1. YLu3O6 (R3): DFT (PBEsol) heat of formation -3.5 eV/atom
2. Al₅GaP₃As₃ (P31m, no. 157): DFT-LDA (remark: doubtful: it includes the strain energy of another functional's geometry) heat of formation -0.5 eV/atom
3. Ga₃PAsSb (P3m1, no. 156): PET-OMat-S (machine-learned potential) heat of formation -0.2 eV/atom
4. TiHfCN (P4/mmm, no. 123): DFT-LDA (remark: doubtful: it includes the strain energy of another functional's geometry) heat of formation -1.7 eV/atom
5. In₆PAs₃Sb₂ (P3m1, no. 156): DFT (PBE) heat of formation 0.0 eV/atom
6. GaP (R-3m): r2SCAN meta-GGA heat of formation -0.4 eV/atom [experiment: GaP (zincblende, F-43m): formation enthalpy = -100.2 kJ/mol, or -0.5193 eV/atom (298 K)]
7. ordered W₀.₅Mo₀.₅Se₂ (C2/m, no. 12), 2D form, thickness 1 layer: PBE+D3(BJ) heat of formation -0.5 eV/atom
8. GeBiSbTe₄ (C2/m, no. 12): r2SCAN+rVV10 (remark: doubtful: it includes the strain energy of another functional's geometry) heat of formation -0.1 eV/atom
9. LaPt2GeSi (P4/nmm): DFT (PBEsol) (remark: doubtful: it includes the strain energy of another functional's geometry) heat of formation -1.1 eV/atom
10. ordered Si₂.₂₅Ge₀.₇₅N₄ (P1, no. 1): PET-OMat-S (machine-learned potential) heat of formation -0.9 eV/atom
11. 1T-HfS2 (P-3m1), sheet, 1 layer: PBE+D3(BJ) heat of formation -1.6 eV/atom
12. BiSbSe2Te (C2/m): PBE+D3(BJ) heat of formation -0.3 eV/atom
13. InSn₃ (I4/mmm, no. 139): DFT-LDA (remark: doubtful: it includes the strain energy of another functional's geometry) heat of formation 0.1 eV/atom
14. ordered SnS₁.₅Te₀.₂₅Se₀.₂₅ (Cm, no. 8): PBE+D3(BJ) (remark: doubtful: it includes the strain energy of another functional's geometry) heat of formation -0.4 eV/atom
15. Cs₂CuNbSe₄ (Fddd, no. 70): SevenNet-l3i5+D3(BJ) (machine-learned potential) heat of formation -0.9 eV/atom
16. Zn₃SeTe₂ (P3m1, no. 156): r2SCAN meta-GGA heat of formation -0.6 eV/atom